Simulation summary

## Ta4FeP [P4/mcc], Ni substituting for Fe, 1 in 4
vdW-DF-cx results
density of states within about 0.4 eV of the Fermi energy: 0.794 states/eV per atom

## cubic Laves phase LaAl₂ [Fd3̄m, No. 227], neutral V(La), 24-site supercell, μ_Al at the Al-rich limit
PET-MAD-S 1.6 (machine-learned potential) results
energy of formation: 0.5 eV

## Al3 Ga1 Pt4 Sr2 [P4̄m2, No. 115], neutral V(Pt) (site 2 of 3), supercell size: 30 atoms
r²SCAN results
density of states within about 0.4 eV of the Fermi energy: 0.427 states/eV per atom

## Ni2 Se3 [R3̄c, No. 167], (101̄1) surface plane, film 10.0 angstroms in thickness
r²SCAN results
work function φ: 5.4 eV

## Co2 Rh1 [P4/nmm, No. 129], (101) surface plane, film 10.0 angstroms in thickness
HSE06 results
remark: doubtful: it includes the strain energy of another functional's geometry
surface energy σ: 2.1 J/m^2

## Cr1 Pd8 [I4/mmm, No. 139], (100) surface plane, film 12.3 angstroms in thickness
HSE06 results
remark: not the ground state; doubtful: it includes the strain energy of another functional's geometry
surface energy σ: 1.5 J/m^2

## Ga1 In1 Se3 [C2/m, No. 12], Hg(Ga), 1-in-6 replacement
rVV10 results
remark: doubtful: the moment doesn't fit the electron count, so bands are partly filled on this k-mesh
net spin magnetic moment per cell: 0.647 Bohr magnetons
max. atomic spin moment m_s: 0.090 Bohr magnetons

## L12 PdCu3 [Pm-3m]
GGA-PBEsol results
density of states within about 0.4 eV of the Fermi energy: 0.397 states/eV per atom

## Al2S3 [C2/m], neutral Al-on-S antisite (site 3 of 3), 60-atom cell, Al-rich
AM05 results
remark: doubtful: it includes the strain energy of another functional's geometry
energy of formation: 2.4 eV

## rock-salt PbSe [Fm3̄m, No. 225]
LDA results
computed E_gap (HOMO-LUMO): 0.015 eV
computed largest gap near E_F: 0.315 eV
experimental value: band gap = 0.26 eV (rocksalt, direct)

## Ba3 Sr4 [I4/mmm, No. 139], (101) surface plane, film 9.5 angstroms in thickness
GGA-PBEsol results
surface energy σ: 0.4 J/m^2

## N2 O1 Zr2 [I4/mmm, No. 139]
r2SCAN+D3(BJ)-ATM results
V/N: 18 Å^3/atom